| Compound | Space group | Functional | Result |
|---|---|---|---|
| Ba$_6$Bi$_2$AsP | No. 14 | r2SCAN+rVV10 | rigidity modulus 11.7 GPa; Young's modulus 30.8 GPa; negative ratio of transverse to axial strain 0.32; theoretical density 5.10 g/cm^3; bulk modulus under hydrostatic loading 27.5 GPa; elastic anisotropy (universal index) 0.43 |
| ScNiGe$_3$ | No. 65 | DFT (r2SCAN) | mean interband ε″ (800–2500 nm) 27 |